{"formula": "CsSb₂", "sg": "C2/m", "case": "121Sb Mössbauer spectroscopy", "xc": "r2SCAN+rVV10", "site-averaged isomer shift δIS (rel. to InSb) [mm/s]": -1.65}
{"formula": "Sr₃Cu₂Sb₄", "sg": "C2/m", "case": "121Sb Mössbauer spectroscopy", "xc": "r2SCAN+rVV10", "site-averaged isomer shift δIS (rel. to InSb) [mm/s]": 0.29}
{"formula": "CeCoSb₂", "sg": "P4/nmm", "case": "121Sb Mössbauer spectroscopy", "xc": "r2SCAN", "site-averaged isomer shift δIS (rel. to InSb) [mm/s]": 0.25}
{"formula": "Ba2Pd4PtSb3", "sg": "P-4m2", "case": "121Sb Mössbauer spectrum", "xc": "r2SCAN", "site-averaged isomer shift δIS (rel. to InSb) [mm/s]": 0.72}
{"formula": "AuSb2P", "sg": "Cm", "case": "121Sb Mössbauer spectrum", "xc": "r2SCAN", "site-averaged isomer shift δIS (rel. to InSb) [mm/s]": -2.55}
{"formula": "LaPuCd₂Sb₂O₂", "sg": "P4mm", "case": "121Sb Mössbauer spectroscopy", "xc": "r2SCAN", "site-averaged isomer shift δIS (rel. to InSb) [mm/s]": 0.23}
{"formula": "Pr3Sb5O12", "sg": "I-43m", "case": "121Sb Mössbauer spectrum", "xc": "r2SCAN", "site-averaged isomer shift δIS (rel. to InSb) [mm/s]": -2.90}
{"formula": "ordered KSbTe₁.₅Se₀.₅", "sg": "P1", "case": "121Sb Mössbauer spectroscopy", "xc": "r2SCAN+rVV10", "site-averaged isomer shift δIS (rel. to InSb) [mm/s]": -4.63}
{"formula": "Zr₂V₆Sb₉", "sg": "P4/nmm", "case": "121Sb Mössbauer spectroscopy", "xc": "r2SCAN", "site-averaged isomer shift δIS (rel. to InSb) [mm/s]": 0.11}
{"formula": "FeSb₃(PO₄)₆", "sg": "R3", "case": "121Sb Mössbauer spectroscopy", "xc": "r2SCAN", "site-averaged isomer shift δIS (rel. to InSb) [mm/s]": 9.80}
{"formula": "YbMnSb2", "sg": "P4/nmm", "case": "121Sb Mössbauer spectrum", "xc": "r2SCAN", "site-averaged isomer shift δIS (rel. to InSb) [mm/s]": 0.15}
{"formula": "Ni₁₂SiSb₃", "sg": "P4/mmm", "case": "121Sb Mössbauer spectroscopy", "xc": "r2SCAN", "site-averaged isomer shift δIS (rel. to InSb) [mm/s]": 3.00}